crystal; functional; remark; Eb of the adatom relative to the free atom (negative = bound) [eV]
one Mo adatom on the Cu(110) surface biaxially compressed by 3%; r²SCAN+rVV10; "this method missed its lab check on metal adatoms; the adatom is metastable, as it's lower once it enters or rearranges the surface; the adatom is partly embedded, or the surface buckles under it"; -3.092
a single Cu adatom on Ru(0001) under 1.5% of biaxial compression; PBEsol; the same calculation in r2SCAN+rVV10 missed its lab check on metal adatoms; -3.591